Simulation summary

LDA gives Ga2AlP2As [Cm, monoclinic] a volume of 20.6 A^3/atom.

PET-MAD-S 1.6 (machine-learned potential) gives Cs2AuH [R-3m, rhombohedral] a bulk modulus B of 9 GPa.